Simulation summary

Within DD-PBE0 on HSE06 geometries, Cr in an interstitial position in zincblende SiGe (space group No. 216) (an ordered alloy, charge +1, spin 5/2, about Td symmetry, nucleus: Ge with 4 Si at 2.39 to 2.40 Å, 4.9 Å from the atom with the most spin, mean of 4 alike) is found to have a local spin population from Voronoi analysis of 0.012 electrons.